DFT results

Ni$_3$PdSi$_4$ (space group #6), uniaxial strain ∥ [010]: +1.2% / DFT (PBEsol) / calculated energy gap 0.0 eV
Y$_3$Sc$_3$GaN$_7$ (space group #160) / DFT (PBE) / enthalpy of formation -1.5 eV atom⁻¹